Computed values

When RuAl [Pm-3m] (constant hydrostatic P = −2 GPa, (110)[001] shear, other σ_ij relaxed, stress and strain referenced to the state under P alone) is calculated with r2SCAN meta-GGA (remark: run without spin, though a magnetic state lies lower at the highest stress), the lowest phonon frequency (over a small supercell's wavevectors without the translations, negative if imaginary, at 14% shear strain) is 1.97 THz and the lowest phonon frequency (over a small supercell's wavevectors without the translations, negative if imaginary, at 17.5% shear strain) is 0.99 THz.

We ran r2SCAN meta-GGA on MoSi2 [I4/mmm] (C11b structure, in tension along [001], other stresses relaxed) (remark: past the first instability in r2SCAN) and found that its lowest phonon frequency (over a small supercell's wavevectors without the translations, negative if imaginary, at 10% tensile strain) is -0.71 THz and its lowest phonon frequency (over a small supercell's wavevectors without the translations, negative if imaginary, at 15% tensile strain) is -4.15 THz.

We ran r2SCAN meta-GGA on Al [Fm-3m] (constant hydrostatic P = −2 GPa, (111)[11-2] shear, other σ_ij relaxed, stress and strain referenced to the state under P alone) and found that its lowest phonon frequency (over a small supercell's wavevectors without the translations, negative if imaginary, at 10.5% shear strain) is 2.51 THz and its lowest phonon frequency (over a small supercell's wavevectors without the translations, negative if imaginary, at 14% shear strain) is 1.21 THz.

When InP [F-43m] (hydrostatic tensile loading) is calculated with r2SCAN meta-GGA, the lowest phonon frequency (over a small supercell's wavevectors without the translations, negative if imaginary, at 12% mean linear strain) is 1.76 THz.

When Ta [Im-3m] (uniaxial tension along [111] superimposed on a constant hydrostatic pressure of 4 GPa, other stress components relaxed, stress and strain relative to the hydrostatic state) is calculated with r2SCAN meta-GGA (remark: the structure may change to another form before the highest stress; past the first instability in r2SCAN), the lowest phonon frequency (over a small supercell's wavevectors without the translations, negative if imaginary, at 22.5% tensile strain) is -1.10 THz, the lowest phonon frequency (over a small supercell's wavevectors without the translations, negative if imaginary, at 25% tensile strain) is -1.49 THz, the lowest phonon frequency (over a small supercell's wavevectors without the translations, negative if imaginary, at 27.5% tensile strain) is -1.66 THz and the lowest phonon frequency (over a small supercell's wavevectors without the translations, negative if imaginary, at 32.5% tensile strain) is -1.76 THz.

When TiN [Fm-3m] (in tension along [221], other stresses relaxed) is calculated with r2SCAN meta-GGA, the lowest phonon frequency (over a small supercell's wavevectors without the translations, negative if imaginary, at 10% tensile strain) is 1.71 THz and the lowest phonon frequency (over a small supercell's wavevectors without the translations, negative if imaginary, at 12.5% tensile strain) is -0.95 THz.

When TaN [P-6m2] (WC-type structure, in uniaxial strain normal to (11-20), lateral lattice held) is calculated with r2SCAN meta-GGA, the lowest phonon frequency (over a small supercell's wavevectors without the translations, negative if imaginary, at 21% tensile strain) is 1.20 THz.

We ran r2SCAN meta-GGA on SiC [P63mc] (4H polytype, in uniaxial strain normal to (10-10), lateral lattice held) and found that its lowest phonon frequency (over a small supercell's wavevectors without the translations, negative if imaginary, at 15% tensile strain) is 5.72 THz.